{"formula": "Sr₂AuSb", "sg": "Fm-3m", "case": "n-type conduction", "xc": "r2SCAN + spin-orbit coupling", "remark": "The undoped crystal's own electrons and holes change the coefficient by 10 μV/K or more up to 10¹⁸ per cm³ at 600 K and up to 10¹⁹ at 900 K, and the second set's often at heavier doping and lower temperature too. Those values hang on the gap, and on giving electrons and holes the same relaxation time. r2SCAN usually makes a gap too narrow. HSE06 gives these bands a gap of 0.70 eV", "Seebeck coefficient (1e+18 cm⁻³ doping, 900 K) [μV/K]": -59, "Seebeck coefficient (1e+19 cm⁻³ doping, 900 K) [μV/K]": -448, "Seebeck coefficient (1e+20 cm⁻³ doping, 900 K) [μV/K]": -336, "Seebeck coefficient (1e+21 cm⁻³ doping, 900 K) [μV/K]": -160}
{"formula": "HgCd₂Te₂Se", "sg": "Cmc2₁", "case": "hole transport", "xc": "r2SCAN + spin-orbit coupling", "remark": "The undoped crystal's own electrons and holes change the coefficient by 10 μV/K or more up to 10¹⁸ per cm³ at 600 K and up to 10¹⁹ at 900 K, and the second set's often at heavier doping and lower temperature too. Those values, of which some even have their sign reversed, hang on the gap, and on giving electrons and holes the same relaxation time. r2SCAN usually makes a gap too narrow. HSE06 gives these bands a gap of 0.78 eV", "Seebeck coefficient (1e+18 cm⁻³ doping, 900 K) [μV/K]": -132, "Seebeck coefficient (1e+19 cm⁻³ doping, 900 K) [μV/K]": 356, "Seebeck coefficient (1e+20 cm⁻³ doping, 900 K) [μV/K]": 243, "Seebeck coefficient (1e+21 cm⁻³ doping, 900 K) [μV/K]": 87}